Simulation summary

Task: estimate the r2SCAN result for Ca2PtBi3 (R32) (remark: doubtful: the cell and its end members may not have kept one structure).
Answer: ΔH_mix relative to CaBi (P63/mmc) and PtBi (P63/mmc) 112.4 meV atom⁻¹